Calculated properties

PBE gives Zr8CN7 [#12] (+3.6% [100] uniaxial strain) a distance from Zr to its farthest first-shell neighbor of 2.365 Å and a mean strain normal to the load axis of -0.889 %.
PBE predicts that Zr3GeO8 [#71] (+2% [010] uniaxial strain) has a distance from Zr to its farthest first-shell neighbor of 2.166 Å and a mean strain normal to the load axis of -0.214 %.